Calculated properties

Q: What does SCAN give for NaTlZn2F6 (Pmm2)?
A: The calculated lowest direct band-gap energy E_dir is 4.847 eV.

Q: What does MACE-MPA-0 (machine-learned potential) give for Bi2Hg (Fmmm)?
A: The highest Gamma-point phonon wavenumber of the calculated cell is 90.86 1/cm.

Task: estimate the DFT-r2SCAN result for RuNiAl2 (P4/mmm) (remark: doubtful: it includes the strain energy of another functional's geometry).
Answer: formation energy -0.75 eV per atom

Q: What does DFT-PBE give for CuPtTa2 (P4/mmm)?
A: The calculated bandgap is 0.00 eV.